Computed values

According to r2SCAN+SOC, Zn2ScPd3 [P4/mmm] (on the lattice of Mg2ScPd3) has a near-Fermi-level density of states (DOS, window half-width ≈ 0.2 eV) of 0.423 states/eV per atom.

At the vdW-DF3-opt2 level, AlCu₃S₄ [#121] shows a near-Fermi-level density of states (DOS, window half-width ≈ 0.2 eV) of 0.691 states/eV per atom.

At the PBEsol+SOC level, AgNi₂Ir [#166] shows a near-Fermi-level density of states (DOS, window half-width ≈ 0.2 eV) of 1.244 states/eV per atom.

According to BEEF-vdW, AlBa₂Si₃ [#44] has a near-Fermi-level density of states (DOS, window half-width ≈ 0.2 eV) of 0.528 states/eV per atom.

According to HLE17, CuSn3O4 [Amm2] (on the lattice of CdSn3O4) has a near-Fermi-level density of states (DOS, window half-width ≈ 0.2 eV) of 0.303 states/eV per atom.

At the DFT (PBEsol) level, SrBa₃ [#139] shows a near-Fermi-level density of states (DOS, window half-width ≈ 0.2 eV) of 1.641 states/eV per atom, an average v_F of 2.353 10⁵ m/s, an isotropically averaged Drude plasma energy of 2.213 eV, an intraband plasma energy for polarisation parallel to the basal plane of 2.166 eV, a c-axis Drude plasma frequency of 2.305 eV and a mean ρ_0 × λ over crystal directions of 28.15 10⁻¹⁶ Ω m².

According to r2SCAN meta-GGA, Cu₂Al₃ [#139] (at 4 GPa) has a near-Fermi-level density of states (DOS, window half-width ≈ 0.2 eV) of 0.319 states/eV per atom.

According to optB88-vdW, Co₈Pd [#139] (under biaxial strain of +1% in the (001) plane) has a near-Fermi-level density of states (DOS, window half-width ≈ 0.2 eV) of 1.155 states/eV per atom, a spin polarization ratio near the Fermi energy of -74.74 % and a largest local spin magnetic moment μ_spin of 1.680 μB.

According to DFT (PBEsol), Ni₃Co [#139] has a near-Fermi-level density of states (DOS, window half-width ≈ 0.2 eV) of 1.277 states/eV per atom, an average v_F of 2.585 10⁵ m/s, a spin polarization ratio near the Fermi energy of -74.27 %, a Voigt–Reuss–Hill shear modulus of 118.0 GPa, a modulus of elasticity (Hill average) of 302.9 GPa and an elastic stiffness c11 of 327.6 GPa.

According to DFT (PBEsol), AlRhZnTa [#216] has a near-Fermi-level density of states (DOS, window half-width ≈ 0.2 eV) of 0.575 states/eV per atom, an average v_F of 3.882 10⁵ m/s, a Voigt–Reuss–Hill shear modulus of 38.93 GPa, a modulus of elasticity (Hill average) of 109.2 GPa, an isotropically averaged Drude plasma energy of 4.312 eV and a mean ρ_0 × λ over crystal directions of 11.08 10⁻¹⁶ Ω m².

According to r2SCAN meta-GGA, ZnRh₂Ta [#139] has a near-Fermi-level density of states (DOS, window half-width ≈ 0.2 eV) of 0.294 states/eV per atom, an average v_F of 6.685 10⁵ m/s, an isotropically averaged Drude plasma energy of 4.970 eV, an intraband plasma energy for polarisation parallel to the basal plane of 2.492 eV, a c-axis Drude plasma frequency of 7.853 eV and a mean ρ_0 × λ over crystal directions of 14.07 10⁻¹⁶ Ω m².

According to HSE06 hybrid DFT, Ni₂LaP₂ [#139] (at 5 GPa) has a near-Fermi-level density of states (DOS, window half-width ≈ 0.2 eV) of 0.266 states/eV per atom.

According to BLYP, GaPt₂Mn [#123] (remark: not the ground state) has a near-Fermi-level density of states (DOS, window half-width ≈ 0.2 eV) of 0.326 states/eV per atom, an average v_F of 4.049 10⁵ m/s, a spin polarization ratio near the Fermi energy of -72.44 % and a largest local spin magnetic moment μ_spin of 3.660 μB.

At the r2SCAN+SOC level, CoCrTa₂ [#225] shows a near-Fermi-level density of states (DOS, window half-width ≈ 0.2 eV) of 0.521 states/eV per atom, a largest local spin magnetic moment μ_spin of 1.403 μB and a magnitude of the largest atomic orbital magnetic moment of 0.084 μB.

According to DFT-LDA, Zn₄AuZr [#191] has a near-Fermi-level density of states (DOS, window half-width ≈ 0.2 eV) of 0.407 states/eV per atom.

According to r2SCAN meta-GGA, ZnTi₄ [#139] (under biaxial strain of +1.2% in the (100) plane) has a near-Fermi-level density of states (DOS, window half-width ≈ 0.2 eV) of 1.188 states/eV per atom, a strain energy of 2.907 meV per atom and a mean biaxial stress (tension positive) of 2.459 GPa.

At the DFT (PBEsol) level, TiAl [Cm] shows a near-Fermi-level density of states (DOS, window half-width ≈ 0.2 eV) of 0.535 states/eV per atom, an isotropically averaged Drude plasma energy of 3.124 eV and a mean ρ_0 × λ over crystal directions of 18.08 10⁻¹⁶ Ω m².

At the WC level, BaCuGe2 [R-3m] (on the lattice of BaPdGe2) (remark: doubtful: the average over energy may be far from the value at the Fermi level itself, and can even change the other way) shows a near-Fermi-level density of states (DOS, window half-width ≈ 0.2 eV) of 0.486 states/eV per atom.

According to DFT-LDA, Al₂Cu₂NiIrAg₂ [#115] has a near-Fermi-level density of states (DOS, window half-width ≈ 0.2 eV) of 0.360 states/eV per atom.

At the HSE06 hybrid DFT level, L12 Pt₃Zn (remark: doubtful) shows a near-Fermi-level density of states (DOS, window half-width ≈ 0.2 eV) of 0.707 states/eV per atom and an average v_F of 4.915 10⁵ m/s.

At the r2SCAN meta-GGA level, ZnGa₂ [#12] shows a near-Fermi-level density of states (DOS, window half-width ≈ 0.2 eV) of 0.333 states/eV per atom, an isotropically averaged Drude plasma energy of 11.43 eV and a mean ρ_0 × λ over crystal directions of 6.191 10⁻¹⁶ Ω m².

According to optB88-vdW, Pt₂SSe₂Te [#156] has a near-Fermi-level density of states (DOS, window half-width ≈ 0.2 eV) of 0.297 states/eV per atom.

According to vdW-DF2, LaZrCo2Si2 [P-3m1] has a near-Fermi-level density of states (DOS, window half-width ≈ 0.2 eV) of 0.972 states/eV per atom.

At the DFT-LDA level, Zn₂HfGe [#123] shows a near-Fermi-level density of states (DOS, window half-width ≈ 0.2 eV) of 0.333 states/eV per atom and an average v_F of 7.578 10⁵ m/s.

According to HSE06 hybrid DFT, MoYRa₂O₆ [#225] (+1.5% biaxial (001) strain at constant perpendicular cell length) has a near-Fermi-level density of states (DOS, window half-width ≈ 0.2 eV) of 0.340 states/eV per atom, a strain energy of 7.291 meV per atom and a mean biaxial stress (tension positive) of 4.894 GPa.

At the WC level, Cu₄CdCa [#216] shows a near-Fermi-level density of states (DOS, window half-width ≈ 0.2 eV) of 0.578 states/eV per atom.

At the OFR2 level, AlPtRuMg [#216] shows a near-Fermi-level density of states (DOS, window half-width ≈ 0.2 eV) of 0.314 states/eV per atom and an average v_F of 7.833 10⁵ m/s.

According to DFT-LDA, Cu₂NiIr [#99] has a near-Fermi-level density of states (DOS, window half-width ≈ 0.2 eV) of 1.001 states/eV per atom and an average v_F of 2.901 10⁵ m/s.

At the r2SCAN meta-GGA level, Pd₃Cr [#221] (fixed CrRh₃ cell) shows a near-Fermi-level density of states (DOS, window half-width ≈ 0.2 eV) of 1.218 states/eV per atom, an average v_F of 2.794 10⁵ m/s, a spin polarization ratio near the Fermi energy of 52.04 % and a largest local spin magnetic moment μ_spin of 3.181 μB.

According to DFT (PBEsol), Ir₂FeMo [#119] has a near-Fermi-level density of states (DOS, window half-width ≈ 0.2 eV) of 0.928 states/eV per atom, an average v_F of 3.885 10⁵ m/s, a Voigt–Reuss–Hill shear modulus of 187.3 GPa, a modulus of elasticity (Hill average) of 475.4 GPa, an elastic stiffness c11 of 513.5 GPa and an elastic stiffness c12 of 273.5 GPa.

At the HSE12s level, AlGaMn [#131] shows a near-Fermi-level density of states (DOS, window half-width ≈ 0.2 eV) of 0.377 states/eV per atom, a spin polarization ratio near the Fermi energy of -7.57 % and a largest local spin magnetic moment μ_spin of 4.091 μB.

According to r2SCAN meta-GGA, Al₃GaN₃P [#8] (under biaxial strain of +1.5% in the (010) plane) has a near-Fermi-level density of states (DOS, window half-width ≈ 0.2 eV) of 0.044 states/eV per atom, a strain energy of 5.421 meV per atom and a mean biaxial stress (tension positive) of 4.330 GPa.